Simulation summary

TiMoCN (P-3m1) by DFT-PBEsol => total magnetic moment per atom 0.19 μ_B/atom
CrFeIr₆ (P4/mmm), superlattice with 1/1 periodicity by DFT (LDA) => total magnetic moment per atom 0.29 μ_B/atom